Calculated properties

At the LAK level, LuSi (lutetium monosilicide) [No. 63] (remark: not checked against measurements) shows a combined area of the spin-up and spin-down Fermi surfaces of 19.1 Å⁻², a ⟨vF⟩ of 6.18 ×10⁵ m/s and a DOS at EF of 0.398 states/(eV atom).
At the TASK level, W2N (ditungsten nitride) [No. 141] (remark: not checked against measurements; the lattice has imaginary phonons at 295 K in one or more functionals) shows a combined area of the spin-up and spin-down Fermi surfaces of 34.3 Å⁻², a ⟨vF⟩ of 5.82 ×10⁵ m/s and a DOS at EF of 0.471 states/(eV atom).
At the r2SCAN + SOC level, L10 PtCd (remark: not checked against measurements) shows a combined area of the spin-up and spin-down Fermi surfaces of 26.1 Å⁻², a ⟨vF⟩ of 11.4 ×10⁵ m/s and a DOS at EF of 0.265 states/(eV atom).
At the r2SCAN + SOC level, CsCl-type TiRe (remark: not checked against measurements) shows a combined area of the spin-up and spin-down Fermi surfaces of 45.9 Å⁻², a ⟨vF⟩ of 7.41 ×10⁵ m/s and a DOS at EF of 0.647 states/(eV atom).
At the TASK level, CrB-type zirconium monosilicide (remark: not checked against measurements) shows a combined area of the spin-up and spin-down Fermi surfaces of 12.9 Å⁻², a ⟨vF⟩ of 6.78 ×10⁵ m/s and a DOS at EF of 0.225 states/(eV atom).
At the r2SCAN + SOC level, Ni3Sb [No. 59] (a < b setting) (remark: not checked against measurements) shows a combined area of the spin-up and spin-down Fermi surfaces of 35.0 Å⁻², a ⟨vF⟩ of 4.41 ×10⁵ m/s and a DOS at EF of 0.711 states/(eV atom).
According to r2SCAN + SOC, hexagonal rhenium diboride [No. 194] (remark: not checked against measurements) has a combined area of the spin-up and spin-down Fermi surfaces of 27.6 Å⁻², a ⟨vF⟩ of 8.47 ×10⁵ m/s and a DOS at EF of 0.200 states/(eV atom).
At the RPBE level, C54 titanium digermanide (axes labelled so that c > b > a) (remark: not checked against measurements) shows a combined area of the spin-up and spin-down Fermi surfaces of 21.1 Å⁻², a ⟨vF⟩ of 6.55 ×10⁵ m/s and a DOS at EF of 0.375 states/(eV atom).